Calculated properties

Crystal & Space group & Case & Theory & Result \\
\hline
MoS$_4$W & Amm2 & Mo 3d, reference: molybdenum, in space group 229 & r²SCAN & E$_B$ measured from E$_{VBM}$ 228.69 eV; ΔBE 0.79 eV; core-level shift in the initial-state approximation 0.49 eV; core-level shift due to final-state effects 0.31 eV \\
Bi12SnO20 & I23 & O 1s core level & HSE & E$_B$ measured from E$_{VBM}$ 526.80 eV \\
Be$_2$S$_3$Zn & Fdd2 & Zn 2p3/2 & HSE & E$_B$ measured from E$_{VBM}$ 1017.77 eV \\
AsCuIn2Te2 & I-4m2 & arsenic 3d5/2 core state & HSE & E$_B$ measured from E$_{VBM}$ 40.24 eV \\
Ba$_3$P$_4$ & Fdd2 & P 2p, reference: CoP, in space group 62 & r²SCAN & E$_B$ measured from E$_{VBM}$ 127.96 eV; ΔBE -1.54 eV; core-level shift in the initial-state approximation -1.98 eV; core-level shift due to final-state effects 0.44 eV \\
stannite CdCu$_2$GeTe$_4$ & - & Cu 2p3/2 & HSE & E$_B$ measured from E$_{VBM}$ 930.11 eV \\
ScSb3Te6 & R-3m & Sc 2p core level, reference: scandium, in space group 194 & r²SCAN & E$_B$ measured from E$_{VBM}$ 399.56 eV; ΔBE 1.26 eV; core-level shift in the initial-state approximation 1.00 eV; core-level shift due to final-state effects 0.26 eV \\
Al$_4$CaO$_7$ & C2/c & Ca 2p3/2 & HSE & E$_B$ measured from E$_{VBM}$ 343.32 eV \\
tetragonal FOY & - & O 1s & HSE & E$_B$ measured from E$_{VBM}$ 526.10 eV \\
O$_4$SrY$_2$ & Pnma & Y 3d5/2 & HSE & E$_B$ measured from E$_{VBM}$ 152.90 eV \\
Cu$_3$O$_{19}$Ta$_7$ & P6$_3$/m & Ta 4f7/2 & HSE & E$_B$ measured from E$_{VBM}$ 24.64 eV \\
Ba$_2$CaS$_3$ & Immm & Ba 3d, reference: barium, in space group 229 & r²SCAN & E$_B$ measured from E$_{VBM}$ 778.51 eV; ΔBE -1.99 eV; core-level shift in the initial-state approximation -3.50 eV; core-level shift due to final-state effects 1.51 eV \\
keutschite (AgCu2AsS4) & - & S(2p) photoemission peak, reference: 2H-TaS2, in space group 194 & r²SCAN & E$_B$ measured from E$_{VBM}$ 162.13 eV; ΔBE 1.32 eV; core-level shift in the initial-state approximation 1.17 eV; core-level shift due to final-state effects 0.16 eV \\
calcium ferrite-type In$_2$O$_4$Sr & - & Sr 3d, reference: strontium, in space group 225 & r²SCAN & E$_B$ measured from E$_{VBM}$ 130.91 eV; ΔBE -3.29 eV; core-level shift in the initial-state approximation -4.88 eV; core-level shift due to final-state effects 1.58 eV \\
LaO$_4$Ta & Cmc2$_1$ & O 1s & HSE & E$_B$ measured from E$_{VBM}$ 526.31 eV \\
ScGa7N8 & Cm & Sc 2p3/2 core level & HSE & E$_B$ measured from E$_{VBM}$ 397.03 eV \\
Cd$_7$HgTe$_8$ & F$\bar{4}$3m & Cd 3d, reference: cadmium, in space group 194 & r²SCAN & E$_B$ measured from E$_{VBM}$ 404.66 eV; ΔBE -0.54 eV; core-level shift in the initial-state approximation -1.32 eV; core-level shift due to final-state effects 0.78 eV \\
SeTeZn$_2$ & P$\bar{4}$m2 & Te 3d5/2 & HSE & E$_B$ measured from E$_{VBM}$ 568.97 eV \\
Ruddlesden-Popper Sr2TiO4 & I4/mmm & Sr 3d core level, reference: strontium, in space group 225 & r²SCAN & E$_B$ measured from E$_{VBM}$ 131.12 eV; ΔBE -3.08 eV; core-level shift in the initial-state approximation -4.63 eV; core-level shift due to final-state effects 1.55 eV \\
C$_{14}$H$_{18}$Ag$_2$I$_4$N$_2$ & P$\bar{1}$ & Ag 3d, reference: silver, in space group 225 & r²SCAN & E$_B$ measured from E$_{VBM}$ 367.22 eV; ΔBE -1.08 eV; core-level shift in the initial-state approximation -2.51 eV; core-level shift due to final-state effects 1.44 eV \\
Te2SO7 & Pmn21 & Te 3d5/2 core level & HSE & E$_B$ measured from E$_{VBM}$ 571.48 eV \\
Cd$_3$Se$_4$Zn & P$\bar{4}$3m & Zn 2p3/2 & HSE & E$_B$ measured from E$_{VBM}$ 1018.16 eV \\
CdInPS & R3m & S 2p, reference: 2H-TaS2, in space group 194 & r²SCAN & E$_B$ measured from E$_{VBM}$ 161.07 eV; ΔBE 0.26 eV; core-level shift in the initial-state approximation -0.15 eV; core-level shift due to final-state effects 0.42 eV \\
mullite-type Bi$_2$Ga$_4$O$_9$ & - & Bi 4f7/2 & HSE & E$_B$ measured from E$_{VBM}$ 155.21 eV \\